DFT results

r²SCAN run on chalcopyrite CdGeP2 finished: density ρ = 4.56 g/cc, energy relative to the most stable decomposition products = -18 meV per atom, E_coh = 3.10 eV atom⁻¹ [experimental value: density 4.48 g/cm³ (chalcopyrite)]
r2SCAN+rVV10 run on trirutile Ta2VO6 finished: net magnetization = 0.00 μ_B/atom
r²SCAN run on LuFe6Sn6 (20-21) surface in P6/mmm finished: E_surf = 1.13 J m⁻²
r²SCAN run on epsilon-TiH2 finished: density ρ = 3.89 g/cc, energy relative to the most stable decomposition products = -64 meV per atom, E_coh = 3.66 eV atom⁻¹, Fermi-level density of states = 0.29 per eV per atom [experimental value: density 3.9 g/cm³ (tetragonal); TiH2 (phase not stated): cohesive energy 3.59 eV per atom]
r2SCAN+U run on double perovskite NiMnIn2O6 (11-3) surface finished: E_surf = 1.48 J m⁻²
r²SCAN run on SrGeTeO6 in P312 finished: density ρ = 5.24 g/cc, energy relative to the most stable decomposition products = -58 meV per atom, E_coh = 4.75 eV atom⁻¹
r²SCAN run on WNi2 in Immm finished: W d-band centre (occupied states only) = -3.43 eV
r²SCAN run on BiCuOS in P4/nmm finished: net magnetization = 0.00 μ_B/atom
r²SCAN run on MnFeGe in P-3m1 finished: largest atomic magnetic moment = 3.74 μ_B, magnetisation μ_0M = 0.50 T, abs((N_↑ − N_↓)/(N_↑ + N_↓)) at E_F = 23 %, magnetic energy difference ΔE = E_other − E_FM (lowest-energy other order) = -26 meV per magnetic atom
r2SCAN+rVV10 run on BaAs2P in P-1 finished: density ρ = 5.01 g/cc, energy relative to the most stable decomposition products = 30 meV per atom, E_coh = 3.76 eV atom⁻¹, Fermi-level density of states = 0.05 per eV per atom
r2SCAN+Gutzwiller run on ZrNb2C2 in C2/c finished: mass enhancement in the Gutzwiller approximation = 1.02, Sommerfeld coefficient γ per formula unit in the Gutzwiller approximation = 5.6 mJ/(mol K²), single-axis root-mean-square local moment of the most magnetic atom in the Gutzwiller approximation = 1.657 μ_B
r²SCAN run on BaGdCuTe3 in Cmcm, (130) surface finished: E_surf = 0.36 J m⁻²
G0W0@HSE06 run on AlVO3 in R-3, start: HSE06 finished: G0W0 quasiparticle band gap with an HSE06 starting point = 3.43 eV, G0W0/HSE06 lowest spin-allowed direct bandgap = 3.49 eV, CBM spin splitting ΔE_CBM (G₀W₀/HSE06) = 0.00 eV, VBM spin splitting (G0W0, HSE06 starting point) = 0.00 eV
MS2 run on LiPtBi in F-43m finished: calculated band gap = 0.00 eV
r²SCAN run on BaSO4 in Pnma finished: B_0 = 59 GPa [experimental value: bulk modulus 58.9 GPa (barite, isotropic polycrystal average)]
r²SCAN run on FeCuAl (103) surface in P4/nmm finished: E_surf = 1.86 J m⁻²